DFT results

| Compound | Symmetry | System | Theory | Remark | Result |
|---|---|---|---|---|---|
| ZnMoO4 | Cmcm, No. 63 | - | PET-OMat-S (machine-learned potential) | - | incompressibility 58 GPa |
| LiAgCrO4 | I-4, No. 82 | - | PBEsol+DMFT | - | maximum long-time d-shell magnetic moment in the paramagnetic phase 0.000 μ_B; maximum instantaneous local moment of a d shell 1.702 μ_B |
| wurtzite-derived orthorhombic ZnSnN2 | Pna21, No. 33 | - | HSE06@PBE | - | calculated band gap E_g 1.33 eV |
| Cu3Se2 | R32, No. 155 | biaxially strained by +2.4% in the (0001) plane | HSE12s | - | calculated band gap E_g 0.00 eV |
| Zn2Si2PSb2As | C2, No. 5 | biaxially strained by +1.5% in the (001) plane | DFT (PBEsol) | doubtful: the gap is so narrow that the bands may be inverted | electron effective mass m* 0.06 mₑ |
| KRbSe2O8F2 | P1, No. 1 | - | DFT (r2SCAN) | - | maximum distance from Rb to its first-shell neighbors 3.093 Å |
| Hf3Zr2TaN6 | P3m1 | - | PET-OMAD-S (machine-learned potential) | - | lowest optical phonon frequency at Γ (imaginary shown as negative) 62.84 cm^-1 |
| Ag7Cu | Fmmm | - | EAM (force field) | - | incompressibility 112 GPa |